We ran HSE06 hybrid DFT on AlPt5Mg4 (P4/mmm) and found that its electronic density of states near the Fermi level (within about 0.4 eV) is 0.201 states/eV per atom.
We ran GGA-PBEsol on the (101) surface of Zn4AgPd5 (P4/mmm) (film 11.4 angstroms in thickness) and found that its surface energy is 1.77 J/m².
We ran r2SCAN meta-GGA on the (001) surface of LiUN2 (I41/amd) (11.0 Å film) (remark: doubtful: it includes the strain energy of another functional's geometry) and found that its surface energy is 0.81 J/m².
We ran HSE06 hybrid DFT on the (110) surface of Sr3Mg2 (P4/mmm) (11.8 Å film) and found that its electronic density of states near the Fermi level (within about 0.2 eV) is 0.907 states/eV per atom.
When Sb at the Bi position (Sb_Bi) in BiYMg2O6 (R3) (1 of 4 replaced) is calculated with r2SCAN meta-GGA (remark: doubtful), the substitution energy is -2.45 eV.
We ran HSE06 hybrid DFT on the (010) surface of Sn4Au2PdCo (C2/m) (film 8.3 angstroms in thickness) (remark: doubtful: it includes the strain energy of another functional's geometry) and found that its surface energy is 1.04 J/m².
We ran HSE06 hybrid DFT on a neutral B interstitial in Pt7Cu2 (P-31m) (27-atom cell, Pt-rich) (remark: doubtful: it includes the strain energy of another functional's geometry) and found that its formation enthalpy is -0.37 eV.
We ran TM on the neutral Mo vacancy (V_Mo) in MoW2Ta (F-43m) (32-site supercell, all Δμ = 0 relative to the elemental phases) (remark: doubtful: it includes the strain energy of another functional's geometry) and found that its formation enthalpy is 4.23 eV.